Relaxed structures from a DFT study of these cases:
- an O vacancy with added H near the interface of amorphous SiO2 on monolayer MoS2
- an O vacancy near the interface of amorphous SiO2 on monolayer MoS2

They can include metastable forms and reference structures, such as a clean host or a free molecule. Learned potentials proposed many of the starting structures, and made any amorphous part.

A periodic cell (H9Mo16O85S32Si41, charge +3), relaxed in r2SCAN+rVV10:
183
Lattice="12.6898 0 0 0 10.9897 0 0 0 22.2049" pbc="T T T"
S 1.443 2.376 2.025
S 4.631 2.385 1.975
S 7.839 2.379 2.009
S 3.04 5.119 1.983
S 6.238 5.122 1.974
S 9.427 5.12 2.012
S 12.553 5.115 2.018
S 1.467 7.884 1.984
S 4.636 7.875 1.964
S 7.821 7.885 1.966
S 10.99 7.899 1.979
S 3.04 10.634 1.978
S 6.227 10.631 1.964
S 9.406 10.656 2.006
S 12.57 10.656 2.021
S 10.996 2.386 2.107
Mo 3.057 1.471 3.549
Mo 6.216 1.47 3.529
Mo 4.642 4.216 3.534
Mo 3.054 6.957 3.531
Mo 6.233 6.961 3.518
Mo 9.4 6.974 3.534
Mo 12.577 6.972 3.538
Mo 4.636 9.714 3.521
Mo 7.811 9.712 3.533
Mo 9.383 1.457 3.613
Mo 12.599 1.455 3.63
Mo 1.471 4.215 3.568
Mo 7.815 4.224 3.553
Mo 10.989 4.241 3.626
Mo 1.47 9.711 3.551
Mo 10.984 9.721 3.562
S 1.514 2.391 5.145
S 4.644 2.389 5.096
S 7.76 2.394 5.107
S 3.071 5.138 5.101
S 6.219 5.144 5.091
S 9.366 5.176 5.121
S 12.604 5.173 5.124
S 1.48 7.874 5.097
S 4.646 7.872 5.063
S 7.805 7.878 5.079
S 10.99 7.881 5.079
S 3.061 10.626 5.09
S 6.214 10.631 5.065
S 9.374 10.598 5.119
S 12.586 10.586 5.144
S 10.995 2.371 5.221
H 8.558 2.062 7.231
H 4.51 8.854 7.159
Si 10.741 2.564 7.495
O 10.993 4.127 7.616
H 12.297 6.792 7.559
O 4.57 9.688 7.643
O 9.897 8.976 7.67
O 7.32 9.562 7.747
O 9.318 1.927 7.822
H 10.47 8.197 7.782
O 11.471 6.729 8.052
Si 5.935 10.071 8.407
H 1.587 0.584 8.497
O 11.792 1.86 8.54
O 5.865 0.708 8.589
Si 8.615 9.098 8.627
Si 11.08 5.309 8.735
O 3.566 1.989 9.168
O 5.92 3.257 9.3
O 9.61 5.425 9.35
O 1.271 0.908 9.361
Si 5.201 1.85 9.476
O 6.923 5.617 9.488
O 8.397 7.743 9.474
O 8.791 10.29 9.709
Si 12.234 1.001 9.814
O 12.238 4.848 9.764
O 5.967 9.376 9.87
O 4.305 5.197 9.987
Si 8.34 6.23 9.969
Si 2.32 2.092 10.132
Si 5.818 4.65 10.143
O 11.365 10.686 10.059
O 1.897 6.066 10.247
O 1.64 3.476 10.379
O 3.96 7.734 10.438
Si 0.861 4.907 10.681
Si 9.849 10.852 10.745
Si 3.413 6.269 10.805
O 9.664 1.476 10.905
Si 4.832 8.975 10.922
O 3.795 10.248 10.981
O 5.139 1.52 11.075
O 0.021 1.53 11.293
O 8.411 6.013 11.573
O 2.574 1.368 11.687
O 6.001 4.492 11.732
Si 4.159 0.54 11.869
O 10.931 6.188 11.959
O 7.481 2.47 12.137
O 9.801 3.758 12.113
O 1.157 10.178 12.065
Si 9.09 2.317 12.198
O 9.744 10.154 12.196
Si 1.018 0.756 12.333
O 0.521 5.095 12.252
Si 9.617 5.349 12.421
O 3.459 6.079 12.413
O 5.568 8.829 12.354
O 0.272 7.746 12.489
Si 12.281 6.322 12.844
Si 6.48 3.498 12.905
Si 1.126 8.925 13.153
O 4.73 0.115 13.288
O 7.378 10.589 13.317
O 2.635 8.389 13.403
O 9.387 1.377 13.491
Si 5.913 9.943 13.502
Si 8.987 10.783 13.524
O 5.179 2.838 13.621
O 0.825 1.128 13.85
Si 3.172 6.886 13.798
O 9.482 5.504 14.001
O 7.298 4.229 14.091
O 11.902 6.307 14.41
O 0.464 9.582 14.474
O 1.995 6.169 14.657
O 4.525 6.978 14.681
O 5.779 9.287 14.938
O 9.53 10.104 14.851
O 3.263 4.002 14.975
Si 0.743 0.051 15.14
Si 4.587 3.113 15.127
Si 10.429 6.191 15.111
O 9.665 7.569 15.441
Si 7.258 4.022 15.717
O 2.2 0.037 15.792
O 4.23 1.691 15.775
Si 2.228 4.977 15.751
Si 5.111 8.043 15.755
O 5.671 3.898 16.041
O 12.288 0.536 16.109
O 7.99 2.619 16.09
Si 9.545 9.047 16.076
O 0.932 4.092 16.178
O 10.568 5.26 16.415
O 7.972 5.184 16.59
O 3.912 8.661 16.643
Si 3.113 1.012 16.719
O 6.27 7.482 16.743
O 10.895 9.213 16.933
O 8.178 9.273 16.933
O 10.011 1.287 17.077
O 2.858 5.596 17.108
O 2.177 2.116 17.409
Si 11.554 1.067 17.467
Si 8.76 2.221 17.479
Si 9.353 5.06 17.486
Si 0.98 3.208 17.57
O 3.868 0.112 17.804
Si 7.002 8.515 17.795
O 12.282 2.454 17.872
Si 4.14 9.523 18.013
O 9.341 3.59 18.145
H 7.224 0.789 18.321
Si 11.501 9.346 18.437
O 5.75 9.422 18.353
O 0.317 8.751 18.518
O 7.771 1.544 18.553
O 9.551 6.181 18.605
Si 2.468 5.425 18.699
O 11.644 10.958 18.657
O 1.391 4.2 18.772
O 7.762 7.931 19.086
O 3.042 8.996 19.066
H 4.412 4.482 19.303
O 1.762 6.733 19.286
Si 1.595 8.326 19.439
O 10.424 8.593 19.393
O 3.799 5.169 19.574
Si 9.26 7.465 19.551
O 1.194 8.77 20.942
O 9.256 7.086 21.121
H 8.607 6.438 21.405
H 1.886 8.769 21.607

A periodic cell (H9Mo16O85S32Si41, charge +3), relaxed in r2SCAN+rVV10:
183
Lattice="12.6898 0 0 0 10.9897 0 0 0 22.2049" pbc="T T T"
S 4.643 2.394 1.945
S 6.253 5.13 1.944
S 4.649 7.883 1.931
S 7.836 7.895 1.938
S 3.052 10.645 1.945
S 6.241 10.642 1.932
S 1.454 2.385 1.997
S 7.854 2.39 1.983
S 3.052 5.127 1.952
S 9.442 5.128 1.99
S 12.563 5.123 1.995
S 1.478 7.894 1.955
S 11.002 7.908 1.952
S 9.419 10.67 1.978
S 12.583 10.669 1.992
S 11.009 2.398 2.084
Mo 3.07 1.479 3.519
Mo 6.228 1.48 3.499
Mo 1.484 4.224 3.539
Mo 4.655 4.225 3.503
Mo 7.828 4.234 3.527
Mo 3.066 6.965 3.498
Mo 6.247 6.971 3.486
Mo 9.413 6.985 3.509
Mo 12.589 6.982 3.51
Mo 1.483 9.723 3.522
Mo 4.648 9.724 3.486
Mo 7.823 9.723 3.503
Mo 10.998 9.734 3.531
Mo 9.397 1.469 3.588
Mo 12.611 1.465 3.606
Mo 11.001 4.249 3.607
S 4.658 7.881 5.027
S 11.002 7.896 5.05
S 6.224 10.64 5.033
S 1.529 2.401 5.116
S 4.656 2.398 5.065
S 7.771 2.403 5.079
S 3.085 5.148 5.07
S 6.23 5.155 5.062
S 9.377 5.187 5.098
S 12.62 5.183 5.099
S 1.495 7.886 5.066
S 7.814 7.89 5.052
S 3.078 10.633 5.06
S 9.386 10.608 5.09
S 12.599 10.594 5.114
S 11.009 2.375 5.208
H 4.58 8.811 7.105
H 8.567 2.087 7.169
H 12.185 6.76 7.337
Si 10.747 2.552 7.504
O 11.011 4.122 7.608
O 4.603 9.638 7.603
H 10.493 8.269 7.747
O 9.929 9.055 7.655
O 7.35 9.65 7.742
O 9.3 1.952 7.793
O 11.463 6.743 7.978
Si 5.932 10.092 8.38
O 5.782 0.725 8.555
O 11.749 1.865 8.587
Si 8.641 9.156 8.607
Si 11.078 5.336 8.68
O 3.578 2.186 9.191
O 6.014 3.238 9.349
O 9.633 5.452 9.346
O 1.25 0.898 9.379
O 8.4 7.766 9.392
Si 5.199 1.879 9.478
O 6.945 5.628 9.479
O 12.259 4.926 9.729
O 8.827 10.295 9.74
Si 12.334 0.945 9.768
Si 8.356 6.272 9.933
O 5.975 9.408 9.852
Si 2.284 1.937 10.036
O 4.363 5.132 10.05
O 11.406 10.687 10.103
Si 5.897 4.632 10.179
O 1.993 5.984 10.214
O 4.033 7.688 10.443
O 1.42 3.334 10.549
Si 0.836 5.006 10.679
Si 3.492 6.234 10.835
Si 9.89 10.871 10.765
O 9.652 1.486 10.929
Si 4.864 8.969 10.911
O 3.787 10.205 10.996
O 5.122 1.486 11.058
H 0.66 2.815 11.057
O 12.65 1.554 11.369
O 8.418 6.097 11.542
O 2.566 1.332 11.668
O 6.107 4.512 11.77
Si 4.15 0.512 11.864
O 10.923 6.171 11.963
O 9.723 3.784 12.122
O 1.117 10.157 12.067
Si 9.068 2.312 12.215
O 7.452 2.408 12.172
O 0.516 5.13 12.249
O 9.785 10.172 12.221
Si 1.02 0.73 12.348
O 5.607 8.829 12.341
Si 9.573 5.38 12.412
O 3.456 6.075 12.442
O 0.245 7.744 12.515
Si 6.488 3.467 12.939
Si 12.245 6.333 12.874
Si 1.107 8.923 13.172
O 4.746 0.107 13.279
O 7.403 10.589 13.322
O 2.618 8.39 13.408
O 9.397 1.391 13.518
Si 5.938 9.944 13.493
Si 9.01 10.792 13.539
O 5.138 2.86 13.606
Si 3.163 6.896 13.823
O 0.882 1.109 13.87
O 9.412 5.571 13.984
O 7.316 4.135 14.153
O 11.858 6.288 14.431
O 0.45 9.579 14.494
O 1.974 6.186 14.674
O 4.514 6.992 14.705
O 5.796 9.286 14.928
O 9.543 10.102 14.864
O 3.233 4.019 14.971
Si 4.541 3.107 15.115
Si 10.373 6.186 15.123
Si 0.73 0.046 15.168
O 9.644 7.567 15.5
O 4.161 1.675 15.727
Si 7.221 3.958 15.778
Si 2.209 4.989 15.768
Si 5.123 8.061 15.765
O 2.157 0.003 15.878
O 12.254 0.565 16.093
O 5.624 3.86 16.056
Si 9.547 9.06 16.101
O 7.927 2.558 16.199
O 0.915 4.103 16.196
O 10.506 5.211 16.394
O 7.923 5.137 16.638
Si 3.095 1.013 16.74
O 3.931 8.694 16.653
O 6.282 7.504 16.756
O 10.91 9.225 16.938
O 8.185 9.304 16.96
O 9.998 1.274 17.135
O 2.85 5.603 17.121
O 2.179 2.137 17.428
Si 11.552 1.067 17.483
Si 9.323 5.036 17.506
Si 8.746 2.194 17.568
Si 0.971 3.219 17.589
O 3.896 0.143 17.817
Si 7.013 8.533 17.814
O 12.278 2.455 17.886
Si 4.155 9.55 18.028
O 9.331 3.58 18.194
Si 11.524 9.339 18.44
O 5.762 9.438 18.377
H 7.237 0.771 18.469
O 0.336 8.737 18.505
O 9.551 6.183 18.593
O 7.803 1.517 18.682
Si 2.475 5.424 18.716
O 11.682 10.951 18.663
O 1.378 4.216 18.787
O 7.776 7.938 19.098
O 3.049 9.022 19.071
H 4.386 4.413 19.324
O 1.804 6.743 19.317
Si 1.61 8.336 19.446
O 10.444 8.583 19.39
O 3.809 5.137 19.576
Si 9.274 7.461 19.552
O 1.176 8.792 20.934
O 9.282 7.074 21.118
H 8.633 6.429 21.411
H 1.808 8.688 21.649

A periodic cell (H9Mo16O85S32Si41, charge +3), relaxed in r2SCAN+rVV10:
183
Lattice="12.6898 0 0 0 10.9897 0 0 0 22.2049" pbc="T T T"
S 4.585 7.843 1.948
S 1.39 2.341 2.023
S 7.795 2.346 2.008
S 4.581 2.351 1.966
S 2.987 5.084 1.972
S 6.188 5.089 1.961
S 9.378 5.09 2.008
S 12.501 5.088 2.026
S 1.41 7.859 1.972
S 7.775 7.858 1.958
S 10.941 7.878 1.977
S 2.989 10.604 1.969
S 6.181 10.602 1.954
S 9.359 10.637 2.011
S 12.518 10.633 2.026
S 10.946 2.353 2.116
Mo 3.009 1.437 3.546
Mo 6.165 1.439 3.523
Mo 4.593 4.184 3.522
Mo 7.762 4.193 3.546
Mo 3.001 6.926 3.516
Mo 6.182 6.931 3.504
Mo 9.352 6.948 3.53
Mo 12.525 6.959 3.538
Mo 1.423 9.681 3.547
Mo 4.588 9.681 3.508
Mo 7.76 9.685 3.528
Mo 9.332 1.433 3.625
Mo 12.552 1.429 3.642
Mo 1.43 4.175 3.565
Mo 10.928 4.207 3.623
Mo 10.933 9.695 3.567
S 4.595 7.84 5.049
S 1.477 2.358 5.146
S 4.596 2.358 5.089
S 7.7 2.367 5.105
S 3.029 5.109 5.091
S 6.165 5.117 5.081
S 9.305 5.149 5.117
S 12.558 5.149 5.103
S 7.749 7.849 5.07
S 1.439 7.85 5.092
S 10.938 7.852 5.083
S 3.021 10.589 5.085
S 6.161 10.598 5.056
S 9.318 10.57 5.122
S 12.541 10.553 5.146
S 10.953 2.348 5.26
H 11.744 4.653 6.732
H 8.495 2.506 7.213
H 4.485 8.754 7.328
Si 10.743 2.649 7.519
O 11.229 4.293 7.554
O 9.912 9.001 7.603
O 4.616 9.671 7.591
O 7.35 9.565 7.723
H 10.559 8.304 7.782
O 9.214 2.439 7.865
O 11.662 6.822 8.26
H 12.568 7.121 8.409
Si 5.958 10.059 8.396
O 5.885 0.687 8.585
Si 8.643 9.089 8.593
O 11.66 2.007 8.653
Si 11.203 5.413 8.903
O 3.586 1.977 9.134
O 1.189 0.991 9.335
O 5.942 3.226 9.295
O 9.668 5.368 9.286
O 6.975 5.559 9.446
O 8.464 7.683 9.366
Si 5.189 1.827 9.468
O 8.825 10.236 9.708
Si 12.316 1.05 9.825
O 5.992 9.312 9.833
O 12.304 4.78 9.852
Si 8.377 6.193 9.916
Si 2.268 1.992 10.018
O 4.351 5.197 9.979
O 11.373 10.752 9.992
Si 5.852 4.617 10.131
O 1.924 6.028 10.279
O 1.728 3.432 10.429
O 3.974 7.715 10.423
Si 9.887 10.863 10.716
Si 0.96 4.822 10.765
Si 3.453 6.25 10.813
O 9.577 1.463 10.88
Si 4.853 8.957 10.903
O 3.823 10.222 10.95
O 5.144 1.498 11.064
O 12.611 1.523 11.396
O 8.478 6.019 11.514
O 2.568 1.315 11.649
O 6.054 4.504 11.722
Si 4.136 0.528 11.841
O 10.989 6.122 11.943
O 9.782 3.737 12.096
O 1.126 10.159 12.057
Si 9.069 2.293 12.194
O 7.462 2.451 12.185
O 9.805 10.154 12.169
Si 1.019 0.751 12.319
O 0.582 5.054 12.318
O 5.597 8.81 12.329
Si 9.644 5.326 12.4
O 3.5 6.071 12.422
O 0.289 7.713 12.502
Si 6.472 3.504 12.918
Si 12.32 6.285 12.867
Si 1.132 8.921 13.142
O 4.745 0.1 13.252
O 7.414 10.566 13.268
O 2.651 8.391 13.375
O 9.408 1.36 13.481
Si 5.938 9.944 13.461
Si 9.023 10.762 13.49
O 5.151 2.866 13.611
Si 3.189 6.898 13.793
O 0.923 1.094 13.861
O 9.473 5.515 13.969
O 7.275 4.238 14.114
O 11.896 6.279 14.42
O 0.488 9.557 14.484
O 1.998 6.198 14.654
O 4.534 6.995 14.688
O 9.554 10.073 14.819
O 5.82 9.295 14.905
O 3.267 4.044 14.993
Si 0.752 0.035 15.139
Si 4.561 3.112 15.12
Si 10.416 6.17 15.104
O 9.659 7.545 15.454
O 4.165 1.681 15.724
Si 7.239 4.002 15.733
Si 5.137 8.073 15.736
Si 2.219 5.01 15.756
O 2.154 0.006 15.903
O 12.254 0.543 16.053
O 7.994 2.608 16.094
O 5.656 3.847 16.065
Si 9.565 9.037 16.059
O 0.928 4.112 16.172
O 10.537 5.221 16.396
O 7.943 5.167 16.613
O 3.948 8.716 16.622
Si 3.098 1.026 16.739
O 6.287 7.508 16.736
O 10.924 9.193 16.909
O 8.208 9.289 16.927
O 10.003 1.267 17.096
O 2.823 5.642 17.121
Si 11.559 1.057 17.434
O 2.195 2.16 17.433
Si 8.754 2.207 17.486
Si 9.337 5.042 17.485
Si 0.971 3.228 17.562
O 3.906 0.159 17.819
O 12.284 2.446 17.843
Si 7.027 8.537 17.784
Si 4.174 9.564 17.996
O 9.331 3.576 18.157
H 7.195 0.792 18.312
O 5.782 9.453 18.346
Si 11.531 9.33 18.411
O 0.339 8.718 18.515
O 7.756 1.532 18.556
O 9.558 6.172 18.594
O 11.687 10.942 18.621
Si 2.45 5.435 18.71
O 1.343 4.235 18.767
O 3.071 9.02 19.042
O 7.782 7.942 19.074
H 4.399 4.456 19.217
O 1.797 6.748 19.352
Si 1.633 8.345 19.439
O 10.449 8.587 19.373
Si 9.279 7.466 19.53
O 3.788 5.113 19.557
O 1.283 8.832 20.949
O 9.271 7.087 21.104
H 8.629 6.423 21.368
H 1.996 9.268 21.42

A periodic cell (H9Mo16O85S32Si41, charge +2, net moment 1 μB), relaxed in r2SCAN+rVV10:
183
Lattice="12.6898 0 0 0 10.9897 0 0 0 22.2049" pbc="T T T"
S 6.273 5.172 1.936
S 4.678 7.928 1.937
S 7.872 7.937 1.946
S 6.274 10.677 1.943
S 1.478 2.434 2.027
S 4.668 2.431 1.953
S 7.883 2.419 1.986
S 3.072 5.166 1.969
S 9.46 5.173 1.969
S 12.596 5.17 2.046
S 1.502 7.937 1.98
S 11.047 7.946 1.983
S 3.079 10.69 1.96
S 9.454 10.696 2
S 12.609 10.711 2.02
S 11.03 2.412 2.073
Mo 3.099 1.522 3.536
Mo 6.256 1.515 3.505
Mo 4.69 4.266 3.506
Mo 7.846 4.273 3.514
Mo 3.103 7.01 3.509
Mo 6.277 7.009 3.486
Mo 9.448 7.024 3.518
Mo 1.517 9.771 3.54
Mo 4.68 9.765 3.498
Mo 7.852 9.759 3.519
Mo 9.428 1.501 3.599
Mo 12.631 1.513 3.63
Mo 1.526 4.27 3.582
Mo 10.995 4.258 3.56
Mo 12.632 7.03 3.562
Mo 11.029 9.767 3.562
S 4.698 7.922 5.035
S 6.254 10.68 5.048
S 1.56 2.432 5.142
S 4.693 2.44 5.074
S 7.797 2.449 5.073
S 3.143 5.193 5.084
S 6.266 5.195 5.061
S 9.406 5.211 5.079
S 1.546 7.945 5.089
S 7.844 7.919 5.056
S 11.024 7.927 5.082
S 9.412 10.646 5.115
S 12.63 10.641 5.138
S 3.115 10.679 5.074
S 11.027 2.421 5.232
S 0.043 5.26 5.226
H 0.859 5.743 6.248
H 8.539 2.233 7.184
H 4.496 8.81 7.182
Si 10.736 2.622 7.55
O 11.026 4.196 7.603
O 9.825 8.872 7.609
O 4.562 9.673 7.607
O 7.286 9.518 7.74
O 9.264 2.067 7.807
H 10.447 8.143 7.774
O 11.54 6.751 8.174
H 12.405 7.09 8.429
Si 5.909 10.05 8.403
O 5.85 0.68 8.599
O 11.697 1.933 8.643
Si 8.584 9.05 8.612
Si 11.089 5.309 8.792
O 3.558 1.985 9.163
O 5.915 3.215 9.329
O 9.59 5.391 9.35
O 1.195 0.913 9.38
Si 5.16 1.817 9.487
O 6.905 5.578 9.506
O 8.37 7.71 9.49
O 8.797 10.254 9.663
Si 12.304 0.998 9.822
O 12.218 4.814 9.828
O 5.928 9.327 9.855
Si 2.225 1.983 10.025
O 4.287 5.17 9.98
Si 8.321 6.194 9.979
O 11.352 10.707 10.023
Si 5.793 4.61 10.154
O 1.863 6.012 10.266
O 1.643 3.415 10.401
O 3.917 7.694 10.432
Si 0.866 4.814 10.719
Si 9.849 10.847 10.696
Si 3.385 6.227 10.803
O 9.55 1.447 10.884
Si 4.788 8.943 10.907
O 3.753 10.204 10.971
O 5.117 1.464 11.082
O 12.578 1.491 11.401
O 8.402 5.976 11.584
O 2.535 1.322 11.673
O 5.957 4.479 11.751
Si 4.085 0.513 11.85
O 10.922 6.135 11.982
O 9.774 3.712 12.122
O 1.111 10.143 12.077
O 9.725 10.124 12.145
Si 9.047 2.276 12.195
O 7.442 2.465 12.188
Si 0.988 0.737 12.322
O 0.52 5.039 12.29
O 5.529 8.788 12.339
Si 9.603 5.299 12.429
O 3.439 6.044 12.415
O 0.253 7.697 12.513
Si 6.436 3.494 12.93
Si 12.276 6.267 12.864
Si 1.099 8.899 13.152
O 4.681 0.079 13.268
O 7.347 10.548 13.276
O 2.611 8.358 13.403
O 9.358 1.326 13.48
Si 5.872 9.922 13.466
Si 8.961 10.731 13.47
O 5.151 2.815 13.654
Si 3.148 6.859 13.791
O 0.882 1.078 13.867
O 9.462 5.448 14.012
O 7.227 4.258 14.118
O 11.883 6.253 14.432
O 0.454 9.536 14.495
O 1.975 6.142 14.662
O 4.5 6.952 14.681
O 9.496 10.03 14.795
O 5.758 9.27 14.913
O 3.247 3.979 15.015
Si 0.739 0.013 15.138
Si 10.407 6.136 15.121
Si 4.559 3.074 15.156
O 9.638 7.509 15.466
Si 7.22 4.005 15.733
Si 5.093 8.031 15.732
O 4.188 1.65 15.793
Si 2.201 4.958 15.763
O 2.163 10.966 15.866
Si 9.523 9.009 16.045
O 12.266 0.519 16.083
O 7.98 2.605 16.066
O 5.643 3.84 16.091
O 0.908 4.066 16.187
O 10.536 5.206 16.43
O 7.935 5.153 16.627
O 3.903 8.65 16.635
O 6.254 7.465 16.719
Si 3.083 0.975 16.751
O 10.879 9.197 16.891
O 8.164 9.255 16.916
O 9.986 1.247 17.058
O 2.808 5.59 17.127
Si 11.532 1.035 17.44
O 2.155 2.093 17.439
Si 8.732 2.179 17.454
Si 9.325 5.011 17.503
Si 0.95 3.179 17.575
O 3.856 0.088 17.84
Si 6.991 8.489 17.773
O 12.25 2.423 17.864
Si 4.127 9.494 18.014
O 9.307 3.535 18.152
H 7.179 0.741 18.251
Si 11.494 9.314 18.392
O 5.74 9.388 18.351
O 7.728 1.486 18.506
O 0.315 8.727 18.465
O 9.539 6.115 18.638
O 11.629 10.924 18.63
Si 2.423 5.398 18.714
O 1.343 4.175 18.78
O 7.759 7.891 19.055
O 3.026 8.945 19.056
H 4.374 4.452 19.285
O 1.725 6.701 19.324
O 10.424 8.547 19.346
Si 1.566 8.301 19.425
Si 9.253 7.433 19.536
O 3.758 5.125 19.581
O 1.121 8.778 20.904
O 9.251 7.108 21.117
H 8.603 6.475 21.435
H 1.664 8.535 21.658

A periodic cell (H9Mo16O85S32Si41, charge +3), relaxed in r2SCAN+rVV10:
183
Lattice="12.6898 0 0 0 10.9897 0 0 0 22.2049" pbc="T T T"
S 4.633 2.422 1.944
S 3.047 5.157 1.942
S 6.238 5.16 1.936
S 1.469 7.944 1.934
S 4.638 7.918 1.92
S 7.826 7.929 1.934
S 10.985 7.957 1.941
S 3.045 10.681 1.94
S 6.232 10.673 1.93
S 1.447 2.415 1.995
S 7.84 2.418 1.985
S 9.419 5.158 1.982
S 12.551 5.158 2.029
S 9.403 10.705 1.983
S 12.567 10.709 1.998
S 10.986 2.422 2.076
Mo 3.06 1.508 3.521
Mo 6.216 1.508 3.5
Mo 1.512 4.238 3.545
Mo 4.647 4.258 3.5
Mo 7.808 4.268 3.524
Mo 3.052 7.002 3.485
Mo 6.231 7.001 3.477
Mo 9.405 7.015 3.504
Mo 12.579 7.071 3.501
Mo 1.479 9.76 3.517
Mo 4.639 9.754 3.483
Mo 7.81 9.755 3.506
Mo 10.978 9.769 3.536
Mo 9.385 1.5 3.596
Mo 12.593 1.51 3.609
Mo 10.942 4.255 3.607
S 12.599 5.232 4.989
S 4.646 7.913 5.022
S 7.8 7.916 5.044
S 6.21 10.667 5.038
S 1.524 2.421 5.122
S 4.648 2.429 5.066
S 7.753 2.436 5.08
S 3.094 5.19 5.07
S 6.216 5.191 5.059
S 9.345 5.219 5.102
S 1.496 7.936 5.064
S 10.987 7.937 5.056
S 9.369 10.638 5.102
S 12.589 10.634 5.112
S 3.074 10.662 5.06
S 10.987 2.401 5.221
H 12.561 5.319 6.342
H 8.517 2.333 7.238
H 4.395 8.753 7.423
Si 10.74 2.649 7.601
O 11.081 4.216 7.595
O 9.822 8.845 7.575
O 4.582 9.684 7.574
O 7.303 9.527 7.726
O 9.259 2.12 7.824
H 10.459 8.139 7.763
O 11.649 6.715 8.129
Si 5.923 10.053 8.398
H 12.423 7.13 8.529
O 5.867 0.683 8.581
Si 8.595 9.048 8.603
O 11.705 1.936 8.655
Si 11.136 5.32 8.819
O 3.579 1.981 9.162
O 5.94 3.211 9.326
O 9.629 5.415 9.334
O 1.212 0.923 9.373
Si 5.181 1.815 9.488
O 6.943 5.563 9.502
O 8.386 7.711 9.481
O 8.833 10.255 9.64
Si 12.331 0.994 9.838
O 12.247 4.804 9.85
O 5.937 9.305 9.831
Si 2.253 1.976 10.037
O 4.323 5.168 9.992
Si 8.347 6.198 9.984
O 11.376 10.704 10.012
Si 5.827 4.603 10.165
O 1.893 6.001 10.276
O 1.669 3.408 10.413
O 3.937 7.689 10.43
Si 0.901 4.806 10.746
Si 9.873 10.842 10.693
Si 3.415 6.22 10.818
O 9.57 1.442 10.875
Si 4.812 8.935 10.91
O 3.784 10.199 10.97
O 5.144 1.456 11.078
O 12.605 1.482 11.41
O 8.442 5.983 11.582
O 2.563 1.312 11.674
O 6.006 4.473 11.757
Si 4.117 0.505 11.856
O 10.958 6.123 11.987
O 9.788 3.708 12.104
O 1.135 10.135 12.081
O 9.753 10.114 12.135
Si 9.068 2.267 12.194
O 7.461 2.443 12.198
Si 1.017 0.727 12.336
O 0.552 5.032 12.311
O 5.572 8.785 12.328
Si 9.634 5.292 12.434
O 3.467 6.039 12.427
O 0.283 7.689 12.521
Si 6.463 3.481 12.942
Si 12.306 6.262 12.882
Si 1.129 8.893 13.162
O 4.721 0.07 13.268
O 7.386 10.545 13.267
O 2.644 8.356 13.403
O 9.4 1.317 13.472
Si 5.915 9.915 13.462
Si 8.999 10.723 13.469
O 5.157 2.826 13.652
Si 3.175 6.858 13.805
O 0.92 1.071 13.878
O 9.492 5.432 14.015
O 7.263 4.227 14.134
O 11.905 6.25 14.444
O 0.483 9.531 14.502
O 1.995 6.154 14.677
O 4.53 6.947 14.688
O 9.538 10.02 14.79
O 5.812 9.254 14.903
O 3.282 4.014 15.049
Si 10.428 6.126 15.13
Si 0.754 0.009 15.151
Si 4.574 3.078 15.162
O 9.652 7.498 15.465
Si 7.251 3.975 15.75
Si 5.133 8.029 15.73
O 4.176 1.649 15.771
Si 2.216 4.977 15.788
O 2.158 10.967 15.914
Si 9.552 9 16.042
O 12.259 0.517 16.07
O 8.016 2.58 16.091
O 5.674 3.809 16.104
O 0.932 4.066 16.201
O 10.559 5.199 16.44
O 7.96 5.131 16.64
O 3.944 8.671 16.618
O 6.286 7.464 16.728
Si 3.097 0.986 16.765
O 10.912 9.174 16.89
O 8.197 9.258 16.912
O 10.002 1.213 17.116
O 2.792 5.628 17.16
Si 11.56 1.016 17.45
O 2.189 2.11 17.47
Si 8.756 2.165 17.488
Si 9.351 4.997 17.514
Si 0.968 3.183 17.59
O 3.895 0.106 17.844
Si 7.024 8.497 17.772
O 12.278 2.405 17.873
Si 4.164 9.508 17.998
O 9.342 3.524 18.171
H 7.168 0.768 18.288
O 5.773 9.398 18.348
Si 11.539 9.282 18.382
O 7.741 1.495 18.545
O 0.356 8.681 18.463
O 9.559 6.106 18.649
O 11.7 10.891 18.63
Si 2.429 5.398 18.747
O 1.334 4.187 18.8
O 3.052 8.956 19.029
O 7.794 7.905 19.057
H 4.413 4.47 19.203
O 1.76 6.693 19.417
Si 1.616 8.292 19.436
O 10.471 8.531 19.355
Si 9.284 7.432 19.533
O 3.775 5.079 19.583
O 1.269 8.741 20.962
O 9.257 7.104 21.121
H 1.302 9.684 21.14
H 8.575 6.485 21.393
